Calculated properties

At the r2SCAN meta-GGA level, an In atom (bonded to 5 O; 3.77 Å from the defect) at an O vacancy holding one H (charge -1; as H on metal; the missing O was bonded to 3 In; nearest metals In at 1.8 Å, In at 2.2 Å, In at 2.2 Å, In at 2.9 Å and In at 3.6 Å) in non-crystalline In–Ga–Zn oxide with [In]:[Ga]:[Zn] = 10:1:1 (remark: not checked against measurements; a learned potential made the glass; it may ionize in a larger cell; metals trap two of the electrons, and in HSE06 such forms are almost never as stable as charge +1; without the cell's charged background, about 0.2 eV higher per unit of positive charge; with the core hole its sign may differ) shows an initial-state In 1s binding-energy shift (relative to its element's mean in the defect-free film) of -0.17 eV and an initial-state In 1s binding-energy shift (relative to the same atom without the defect) of -0.03 eV.
According to r²SCAN+rVV10, the reaction Ti* + 2 B(CH3)3(g) → [2 B in Ti's place, with 2 CH3 adsorbed]* + Ti(CH3)4(g) at a top Ti atom (originally bonded to 5 O) on bare (110) surface of rutile TiO2 (1.15 nm² cell) (remark: not checked against measurements; a state may be metastable; sensitive to the slab's thickness) has a reaction energy of the conversion of 2.69 eV.
At the HSE06 hybrid DFT level, a C–Zn defect pair (CN–ZnAl) in wurtzite AlN (P6_3mc, #186) (charge -1, spin 1/2, about C3v symmetry, nucleus: Al with 4 N at 1.85 to 1.90 Å, 3.74 Å from the atom with the most spin, mean of 6 alike) shows a quadrupole coupling eQVzz/h of ²⁷Al of -3.95 MHz, a field-gradient asymmetry η of 0.38 and a net spin on the atom (in its Voronoi cell) of -0.001 electrons.
At the GGA-PBEsol level, perovskite CaTiO3 with 2 Bi for Ca and 2 Sc for Ti in 8 formula units (one quasi-random cell, stress-free, space group P1, pseudocubic axes a ≤ b ≤ c, single domain at 0 K and fixed strain) (remark: the same calculation in r2SCAN+rVV10 missed its lab check; the perovskite cell's tilts and polarity may come from its cation order; the cell is polar, so this may be a frozen ferroelectric's response; r2SCAN+rVV10 overestimates undoped CaTiO3's permittivity) shows a mean static permittivity of 77.9, a static permittivity along a of 68.9, a static permittivity along b of 97.0 and a static permittivity along c of 67.9.